Computed values

DFT (PBE) predicts that KGdIr2Se6 (P4/mmm, No. 123) (+2.4% biaxial strain in the (001) plane) has a lattice constant a of 4.939 Å, a cell length c of 10.07 Å, a ρ_calc of 7.131 g/cc, a mean distance to the closest neighbouring atom of 2.670 Å, a shortest Se–X distance (X in the first shell) of 2.354 Å and a maximum distance from Se to its first-shell neighbors of 3.493 Å.

DFT (PBEsol) predicts that FeMnCdPb (P4mm, No. 99) has a density of states N(E) averaged over approximately E_F ± 0.2 eV of 0.879 states/eV per atom, a mean magnitude of the group velocity on the Fermi surface of 2.647 10⁵ m/s, a spin polarization around the Fermi energy of -62.56 % and a maximum site-projected spin moment of 3.513 μ_B.

r2SCAN meta-GGA predicts that NbTiWSi6 (P2, No. 3) has an E_f of -0.45 eV/atom.

r2SCAN meta-GGA gives SnSi3C2Ge2 (Pmm2) (+0.8% biaxial strain in the (001) plane) (remark: doubtful) an energy difference ΔE with respect to the unstrained lattice of 0.971 meV/atom.

DFT (PBEsol) predicts that Ba3ZrNbSnO9 (Amm2, No. 38) (remark: doubtful: it includes the strain energy of another functional's geometry) has an E_f of -2.85 eV/atom.

SCAN gives Zr3TiO6Se2 (Pm, No. 6) (at 6 GPa) a harmonic average of the effective mass of holes over crystal directions of 0.592 m_0.

MACE-MPA-0+D3(BJ) (machine-learned potential) gives magnesium germanium nitride (R3m, No. 160) (+0.8% biaxial strain in the (0001) plane) a cell volume per atom of 12.3 Å3/atom.

DFT (PBE) gives AlB4As5 (R3m) (remark: doubtful: it includes the strain energy of another functional's geometry) an E_f of 0.05 eV/atom.